Compound  Symmetry  System  Functional  Remark  Result
a single Sb adatom at a B step (with a triangular microfacet) of Ru(0001)  -  -  r2SCAN+rVV10  the slab's magnetism may be an artefact  E(step foot) − E(terrace) -0.619 eV
monoclinic ZrO2  P21/c  (Ga(Zr)–Cl(O)) defect complex, charge +1, spin 1/2, on the O site with 3 Zr at a mean 2.09 Å, about C1 symmetry, nucleus: O with 1 Ga at 2.07 Å and 3 Zr at 2.26 to 2.30 Å, 2.63 Å from the atom with the most spin  PBEsol on HSE06 geometries  this charge is never the stable one  isotropic hyperfine interaction with the oxygen-17 nucleus -0.74 MHz; uniaxial hyperfine constant b of the oxygen-17 nucleus (A∥ = a + 2b) -4.87 MHz; quadrupolar coupling constant χ of oxygen-17 -2.28 MHz; local spin population from Voronoi analysis 0.029 electrons
diamond cubic Si  Fd-3m  (Te(Si)–Se(Si)) defect complex, most stable configuration of each charge state  DD-r2SCAN  -  lowest eigenvalue of the elastic dipole tensor in charge state 0 (positive for lattice expansion) 8.8 eV; second-largest principal component of the elastic dipole tensor for charge state 0 (positive if the defect expands the lattice) 8.8 eV; highest principal component of the elastic dipole tensor, P_max (charge state 0, positive for expansion of the host) 11.5 eV
bare TiN (100) substrate  -  surface N atom (bonded to 5 Ti, and to Hf of the adsorbate; 0.1 Å above the adsorbate-free surface's top heavy atom) beside the adsorbed product of the step Hf(NMe2)3* → Hf(NMe2)2* + NMe2* (earlier: Hf(NMe2)4 dissociates at its bond to NMe2), 0.86 nm⁻² coverage  r2SCAN+rVV10  the program warned about the relaxation's electronic state; the product may have lower forms  shortest N–Ti bond 2.07 Å; longest N–Ti bond length 2.25 Å; N(surface)-Hf(adsorbate) bond distance 2.05 Å
A-La2O3  -  O(i) defect, total magnetic moment 0 μB for q = 0 and 1 μB for q = -1, metastable configuration at q = 0  DD-r2SCAN  a lower electronic state was found; one charge is never the lowest (negative U); one vibration describes it poorly; the host also self-traps holes; such barriers missed their lab check, and real ones can be far lower  classical barrier to hole trapping by the defect in charge state -1, from configuration-coordinate curves 0.12 eV
trigonal Ta2C  P-3m1  Pt(C) defect  RPBE on r2SCAN geometries  not checked against measurements  solution energy of Pt relative to bulk Pt and diamond 6.18 eV
rutile GeO2 (P42/mnm) with Si on 4.17% of the Ge sites (1.5×10²¹ cm⁻³)  -  periodic array of neutral dopants, at the undoped r2SCAN lattice, no spin-orbit coupling  LAK on r2SCAN geometries  not checked against measurements  calculated undoped host band gap 2.870 eV; calculated doped-supercell band gap (filled to empty bands, sampled k-points) 2.863 eV
Zn(C2H5)2(a) → Zn(C2H5)(a) + C2H5(a) on the cobalt (0001) surface  -  -  harmonic transition-state theory on optB88-vdW//rev-vdW-DF2  the same calculation in rev-vdW-DF2 missed its lab check on barriers; it probably has a faster way to split; no saddle, as the path falls straight to the products; a reactant or product has no intact minimum  log10 of the reverse reaction rate per site in s⁻¹ at unit coverages and 300 °C 2.6